CdBeO2(100) in Pna21, orthorhombic by r2SCAN meta-GGA → surface energy γ 0.9 J/m^2
CaCdBe(SO4)F4(001) in Amm2, orthorhombic by r2SCAN meta-GGA → surface energy γ 0.4 J/m^2
Th2N2ClF(0001) in R-3m, rhombohedral by r2SCAN+rVV10 → surface energy γ 0.2 J/m^2
BaZnS2(111) in C2/c, monoclinic by r2SCAN+rVV10 → surface energy γ 0.5 J/m^2
Ti2Fe4AlSb in P4/mmm, (100) surface, no spin by r2SCAN meta-GGA (remark: may be polar) → surface energy γ 2.6 J/m^2
Y3Ge8(110) in Immm, orthorhombic by r2SCAN meta-GGA → surface energy γ 0.8 J/m^2
ordered Mg0.5Cd0.5As2(102) in Pc, monoclinic by r2SCAN meta-GGA → surface energy γ 0.5 J/m^2
SrIr2O6(10-12) in P-31m, trigonal by r2SCAN meta-GGA (remark: may be polar) → surface energy γ 0.9 J/m^2